Simulation summary

Task: estimate the PBEsol on HSE06 geometries result for a Si dangling bond (backed by three Si, a centre of the Pb family) (charge -1; 1.1 Å into the Si from the interface; nearest its centre are Si at 0.0 Å, Si at 2.3 Å and Si at 2.3 Å) in a stack of model 4 of the SiO2/Si(001) interface (remark: atoms' shifts narrowly missed their lab check; one small model of the interface).
Answer: initial-state Si 2p binding-energy shift caused by the defect (one atom 0.0 Å from the defect's centre) -1.06 eV, initial-state Si 2p binding-energy shift caused by the defect (one atom 2.3 Å from the defect's centre, the lower in value of 2 sorts there) -0.63 eV, initial-state Si 2p binding-energy shift caused by the defect (one atom 2.3 Å from the defect's centre, the higher in value of 2 sorts there) -0.52 eV, initial-state Si 2p binding-energy shift caused by the defect (one atom 2.4 Å from the defect's centre) -0.49 eV, initial-state O 1s binding-energy shift caused by the defect (mean over 2 atoms 3.3 Å from the defect's centre) -0.60 eV and initial-state O 1s binding-energy shift caused by the defect (one atom 3.4 Å from the defect's centre) -0.58 eV